First-principles data

Calculations on B<sub>3</sub>CY<sub>2</sub> (Pmm2) with DFT-r2SCAN yield a volume of 11 Å³ per atom. With DFT-r2SCAN, we obtain for CGa<sub>6</sub>Nb<sub>10</sub> (P-31m) a volume of 16 Å³ per atom. Calculations on La4Ni3Cu (Pmm2) with DFT-r2SCAN yield a volume of 23 Å³ per atom. With DFT-r2SCAN, we obtain for Ga<sub>2</sub>RhZr<sub>6</sub> (P-62m) a volume of 20 Å³ per atom. Calculations on Ag<sub>2</sub>Br<sub>6</sub>Cs<sub>2</sub>Pd (C2/m) with r²SCAN+rVV10 yield a volume of 32 Å³ per atom. With DFT-r2SCAN, we obtain for SrBiCuS3 (Pnma) a volume of 22 Å³ per atom. With DFT-r2SCAN, we obtain for Au<sub>2</sub>PdPt (P4/mmm) a volume of 16 Å³ per atom. Calculations on HfTiCu (I4mm) with DFT-r2SCAN yield a volume of 17 Å³ per atom. Calculations on Co<sub>3</sub>Ge<sub>8</sub>Y<sub>4</sub> (Pmm2) with DFT-r2SCAN yield a volume of 18 Å³ per atom. With r²SCAN+rVV10, we obtain for CsHgPaCl6 (P-31c) a volume of 36 Å³ per atom. Calculations on Y2IrCu (P21/m) with DFT-r2SCAN yield a volume of 21 Å³ per atom. With DFT-r2SCAN, we obtain for F<sub>6</sub>K<sub>2</sub>Sn (P4<sub>2</sub>/mnm) a volume of 19 Å³ per atom. With DFT-r2SCAN, we obtain for Ba2Sr6In (Pm) a volume of 55 Å³ per atom. Calculations on KSr2PuO6 (P21/c) with r²SCAN+U yield a volume of 16 Å³ per atom. Calculations on Hg<sub>2</sub>I<sub>6</sub>NaRb (R3) with r²SCAN+rVV10 yield a volume of 43 Å³ per atom. Calculations on InMg<sub>8</sub>Pt<sub>2</sub> (C2/m) with DFT-r2SCAN yield a volume of 20 Å³ per atom. With r²SCAN+rVV10, we obtain for As<sub>3</sub>CrSr<sub>3</sub> (Cmce) a volume of 28 Å³ per atom. Calculations on Heusler AlFe<sub>2</sub>Ti with DFT-r2SCAN yield a volume of 12 Å³ per atom. With r²SCAN+rVV10, we obtain for C<sub>4</sub>H<sub>8</sub>CuN<sub>4</sub>O<sub>8</sub> (C2/c) a volume of 9 Å³ per atom. Calculations on BrClHPa (R3m) with r²SCAN+rVV10 yield a volume of 22 Å³ per atom. Calculations on W6Mn6C (Fd-3m) with DFT-r2SCAN yield a volume of 13 Å³ per atom. With DFT-r2SCAN, we obtain for AgBaGaIn<sub>2</sub> (I4mm) a volume of 26 Å³ per atom. With DFT-r2SCAN, we obtain for TaV<sub>4</sub>W<sub>3</sub> (Pmmm) a volume of 15 Å³ per atom. With DFT-r2SCAN, we obtain for B<sub>4</sub>CrMo<sub>3</sub> (Amm2) a volume of 10 Å³ per atom. Calculations on MnNa<sub>2</sub>Se<sub>4</sub>Sn (I-4) with r²SCAN+rVV10 yield a volume of 28 Å³ per atom. With DFT-r2SCAN, we obtain for LaMoN3 (P21/m) a volume of 17 Å³ per atom. Calculations on GaSnZn<sub>4</sub> (F-43m) with DFT-r2SCAN yield a volume of 17 Å³ per atom. Calculations on Ba<sub>4</sub>BiSn (I4<sub>1</sub>/amd) with DFT-r2SCAN yield a volume of 49 Å³ per atom. Calculations on Cu<sub>2</sub>NbSn<sub>4</sub>Zr (P4mm) with DFT-r2SCAN yield a volume of 19 Å³ per atom. Calculations on AuAl5Te8 (P-42m) with r²SCAN+rVV10 yield a volume of 31 Å³ per atom. Calculations on AgLa<sub>5</sub>Si<sub>3</sub> (P-62m) with DFT-r2SCAN yield a volume of 28 Å³ per atom. Calculations on CuIn2Ga8 (P4/mmm) with DFT-r2SCAN yield a volume of 19 Å³ per atom.